| compound | system | functional | remark | reaction enthalpy at 298 K [kJ/mol] |
|---|---|---|---|---|
| gas-phase reaction SiHF3 → SiF2 + HF | - | RPBE//PBE0-D3(BJ) | not checked against measurements | 250.2 |
| the gas-phase reaction SiCl(CH3)3 + Si(OH)(NH2)3 → Si(CH3)3(OSi(NH2)3) + HCl | second reactant: a molecular model of a silanol on nitride; surface modeled: silicon nitride | r2SCAN-D4//ωB97X-D3(BJ) | not checked against measurements | -12.6 |
| gas-phase reaction HiPr-amd → CH3CH(CH3)NHC(CH3)NCHCH3 + CH3 | HiPr-amd: N,N'-diisopropylacetamidine | rev-vdW-DF2//PBE0-D3(BJ) | not checked against measurements | 294.5 |
| ligand redistribution TaBr5(g) + Al(CH3)2Cl(g) → TaBr4Cl(g) + Al(CH3)2Br(g) | - | CCSD(T)//ωB97X-D3(BJ) | not checked against measurements | -0.1 |